DFT results

With GGA-PBEsol, we obtain for Ag₂AuSn [No. 225] (at the lattice parameters of LiAg₂Sn) a calculated band gap of 0.00 eV.
With GGA-PBE, we obtain for Ge₅S₂Se₃ [No. 12] (under an applied pressure of 0.5 GPa) a calculated band gap of 0.00 eV.
With GGA-PBE, we obtain for HfO₈Ta₃ [No. 12] (at the lattice parameters of HfTi₃O₈) a calculated band gap of 0.00 eV.
Calculations on Mo₄Se₇Te [No. 6] with HSEsol yield a calculated band gap of 1.12 eV.